Computed values

the RPA on the bulk modulus (on r2SCAN's orbitals) run on CsCl-type ScAl finished: bulk modulus by the RPA = 82 GPa
the RPA on the bulk modulus (on r2SCAN's orbitals) run on orthorhombic Ti₃CAs (Cmcm) finished: bulk modulus by the RPA = 164 GPa
the RPA on the bulk modulus (on r2SCAN's orbitals) run on cubic InBi (Fm3̄m) finished: bulk modulus by the RPA = 52 GPa
the RPA on the bulk modulus (on r2SCAN's orbitals) run on ZnInAlO4 (Cmcm) finished: bulk modulus by the RPA = 175 GPa
the RPA on the bulk modulus (on r2SCAN's orbitals) run on orthorhombic Ta₃GaN (Cmcm) finished: bulk modulus by the RPA = 245 GPa
the RPA on the bulk modulus (on r2SCAN's orbitals) run on tetragonal Sc₄HfN₄ (I4/m) finished: bulk modulus by the RPA = 183 GPa
the RPA on the bulk modulus (on r2SCAN's orbitals) run on half-Heusler LiInGe (F-43m) finished: bulk modulus by the RPA = 53.4 GPa
the RPA on the bulk modulus (on r2SCAN's orbitals) run on tetragonal ThMo₂Si₂C (P4/mmm) finished: bulk modulus by the RPA = 202 GPa
the RPA on the bulk modulus (on r2SCAN's orbitals) run on hexagonal PaPt₂Al (P6₃/mmc) finished: bulk modulus by the RPA = 197 GPa
the RPA on the bulk modulus (on r2SCAN's orbitals) run on cubic ScMg₂Al (F4̄3m) finished: bulk modulus by the RPA = 57.6 GPa
the RPA on the bulk modulus (on r2SCAN's orbitals) run on orthorhombic Li₃Pd₄Bi (Pmma) finished: bulk modulus by the RPA = 88.6 GPa
the RPA on the bulk modulus (on r2SCAN's orbitals) run on YCu2Ge2 (I4/mmm) finished: bulk modulus by the RPA = 113.6 GPa
the RPA on the bulk modulus (on r2SCAN's orbitals) run on rock-salt YN (Fm3̄m) finished: bulk modulus by the RPA = 167 GPa
the RPA on the bulk modulus (on r2SCAN's orbitals) run on rhombohedral Y₄AsS₃ (R3̄m) finished: bulk modulus by the RPA = 96.9 GPa
the RPA on the bulk modulus (on r2SCAN's orbitals) run on θ-Ni2Si (P63/mmc) finished: bulk modulus by the RPA = 208 GPa [expt.: Ni2Si (orthorhombic Pbnm, Pnma): bulk modulus = 147 GPa (x-ray diffraction)]
the RPA on the bulk modulus (on r2SCAN's orbitals) run on Li2AgF3 (P-3m1) finished: bulk modulus by the RPA = 74 GPa
the RPA on the bulk modulus (on r2SCAN's orbitals) run on rhombohedral Ga₃Se (R3̄m) finished: bulk modulus by the RPA = 53.3 GPa
the RPA on the bulk modulus (on r2SCAN's orbitals) run on InN finished: bulk modulus by the RPA = 141 GPa [expt.: bulk modulus = 125 GPa (wurtzite, X-ray diffraction)]
the RPA on the bulk modulus (on PBEsol's orbitals) run on tetragonal Na₂Zn₂O₃ (P4₃2₁2) finished: bulk modulus by the RPA = 87.5 GPa
the RPA on the bulk modulus (on r2SCAN's orbitals) run on cubic CaTh₃As₄ (Pm3̄m) finished: bulk modulus by the RPA = 96.8 GPa
the RPA on the bulk modulus (on r2SCAN's orbitals) run on monoclinic Dy₂Al₃Si₂ (C2/m) finished: bulk modulus by the RPA = 91 GPa
the RPA on the bulk modulus (on r2SCAN's orbitals) run on hexagonal Tl₃OCl (P6₃/mmc) finished: bulk modulus by the RPA = 28 GPa
the RPA on the bulk modulus (on r2SCAN's orbitals) run on orthorhombic Sc₃HfN₄ (Cmmm) finished: bulk modulus by the RPA = 232 GPa
the RPA on the bulk modulus (on r2SCAN's orbitals) run on rhombohedral Y₂CTe (R3̄m) finished: bulk modulus by the RPA = 86 GPa